the aqueous cleavage of the Si-Si bond of Si(OH)-Si under the dimer of a nine-atom cage cut from Si(100) and capped with H (a cluster model of silicon) by F⁻, 3 further explicit waters, etchant at 1 mol/L, associative path
functional: ωB97M-V/C-PCM//B3LYP-D4
remark: this method missed its lab check
G(reactant complex) − G(separated reactants) at 25 °C: 18.1 kJ mol⁻¹
first transition-state free energy referenced to the reactants at infinite separation (silicon–fluorine bond formation, 25 °C): 30.0 kJ mol⁻¹
G_rel of the 1st intermediate (adduct, T = 25 °C, referenced to separated reactants): 19.3 kJ mol⁻¹
G_rel of the second TS (Si–Si bond rupture, 25 °C, zero at the isolated reactants): 41.8 kJ mol⁻¹
free energy of intermediate 2, with the bond cleaved and a new group on the centre, relative to the isolated reactants at 25 °C: 36.6 kJ mol⁻¹
Gibbs free energy of TS3 (H transfer) relative to the separated reactants at 25 °C: 40.6 kJ mol⁻¹